Simulation summary

monoclinic ZrO2 (space group P21/c), Ge on Zr's site next to Nb on Zr's site, charge -1 by r²SCAN -> Bader charge on a single O atom at 4.3 Å from the defect centre -1.32 e, Bader charge on a single O atom at 4.7 Å from the defect centre -1.30 e, Bader charge on a single Zr atom at 4.8 Å from the defect centre 2.66 e
hexagonal GaN, Mn_Ga–Liᵢ complex, in its lowest form at each charge by r²SCAN (remark: not checked against measurements) -> P_min (q = 0), lowest principal value of the elastic dipole tensor P_ij (P > 0 for expansion) 9.0 eV, middle principal value of the elastic dipole tensor P_ij at q = 0 (positive = expands the crystal) 9.7 eV, P_1 in the 0 charge state (elastic dipole principal values ordered P_1 ≥ P_2 ≥ P_3, positive for dilatation of the crystal) 11.0 eV
cubic Y2O3 (space group Ia-3), Zr on Y's site next to interstitial H, charge 0, on the Y site with 6 O at 2.28 Å, atom: O with 1 Zr at 2.15 Å and 3 Y at 2.30 to 2.39 Å, 2.1 Å from the defect by r²SCAN ΔSCF (remark: such values missed their lab check) -> change in oxygen 1s binding energy from its perfect-crystal value 0.31 eV, O 1s initial-state CLS vs. defect-free bulk 0.38 eV, ΔE_B(O 1s) due to final-state effects (vs. the pristine host) -0.07 eV
PtF₆ + HCl → PtClF₅ + HF TS (protolysis, gas phase), triplet path, step 1 of 2 by ωB97X-D3(BJ) -> hydrogen–fluorine distance for the bond that the reaction forms 2.16 angstrom, H-F MBO (bond formed on reaction) 0.00
the aqueous cleavage of the Si-Ge bond of Si(OH)2F-GeH3 (a cluster model of SiGe) by water, 3 further explicit waters, in pure water, associative path by LC-ωPBE-D3(BJ)/SMD//B3LYP-D4 (remark: this method missed its lab check) -> G(reactant complex) − G(separated reactants) at 25 °C 9.5 kJ mol⁻¹, ΔG‡(TS1) relative to separated reactants (Si–O formation + 2 H transfers, 25 °C) 60.1 kJ mol⁻¹, ΔG(INT1, adduct) at 25 °C relative to separated reactants 51.3 kJ mol⁻¹, Gibbs energy of the Si–Ge cleavage transition state (TS2) at 25 °C measured from the reactants at infinite separation 86.5 kJ mol⁻¹, Gibbs energy of the 2nd intermediate with respect to the infinitely separated reactants at 25 °C (bond ruptured, new group attached to the centre) 59.9 kJ mol⁻¹, G_rel of the 3rd TS (H transfer, T = 25 °C, zero at separated reactants) 63.4 kJ mol⁻¹
theta-Al2O3 (space group C2/m), Ca migration by the vacancy mechanism, path: the lowest for long-range travel along one line, on Al's site, paired with a vacancy of Al, charge -4 by r²SCAN (remark: depends on the cell's size; a rival form or path lies close; not checked against measurements) -> activation volume for migration (positive when the barrier increases with pressure) 10.6 Å^3, dE_m/dε for in-plane biaxial strain, (001) plane (ε > 0 in tension) -439 meV/%, dE_m/dε (uniaxial stress ∥ [100], tensile ε > 0) -43 meV/%
pristine Mo(110) slab, band of the C-H stretch of CH3 bonded to N (the higher in wavenumber of 2 such; 2 modes per cell) at the reacting site before the step NMe2* → NMe* + CH3* (earlier: NMe2 is adsorbed alone), 1.1 nm² cell by r²SCAN+rVV10 -> bond length averaged over the stretching bonds 1.099 angstrom, axial component of the bond's Cartesian interatomic force constant 28.1 eV/Å²
amorphous In-Ga oxide (In:Ga = 1:5), Ga atom (with a share of the trapped electrons; neighbours O at 1.97, 2.00, 2.08 and 2.10 Å; nearest metal Ga at 2.52 Å; 1.55 Å from the defect) at an O vacancy with one H 2.2 Å away (charge -1; as H on metal; the missing O was bonded to 3 Ga; the metals nearest to the vacant site are Ga at 1.5 Å, Ga at 1.6 Å, Ga at 2.2 Å, In at 3.2 Å and Ga at 3.4 Å) by r²SCAN (remark: not checked against measurements; a learned potential made the glass; metals trap two of the electrons, and in HSE06 such forms are almost never as stable as charge +1; without the cell's charged background, about 0.2 eV higher per unit of positive charge; with the core hole its sign may differ) -> initial-state Ga 1s core-level shift (CLS) from the mean Ga binding energy in the defect-free film 0.25 eV, initial-state ΔBE(Ga 1s) vs. the same atom without the defect -0.10 eV